First-principles data

ωB97M-V//ωB97X-D3(BJ) run on gas-phase dissociative electron attachment e⁻ + SnF4(NCMe) → SnF3(NCMe)⁻ (as loosely held pieces) + F, NCMe: acetonitrile (remark: not checked against measurements) finished: thermochemical onset at 0 K = 0.47 eV
B2GP-PLYP-D3(BJ)//ωB97X-D3(BJ) run on gas-phase ion-pair formation e⁻ + CH2C≡CH → C2H⁻ + CH2⁺ + e⁻, parent molecule: propargyl radical (remark: not checked against measurements) finished: thermochemical onset at 0 K = 13.55 eV
PBE0-D3(BJ)//ωB97X-D3(BJ) run on gas-phase reaction e + Pt(OAc) → Pt⁺ + OAc + 2e (remark: not checked against measurements; includes a large, rough spin-orbit shift) finished: thermochemical onset at 0 K = 11.82 eV
r2SCAN-D4//ωB97X-D3(BJ) run on gas-phase dissociative electron attachment e⁻ + GaMe2F → GaMe2 + F⁻ (remark: not checked against measurements) finished: thermochemical onset at 0 K = 2.49 eV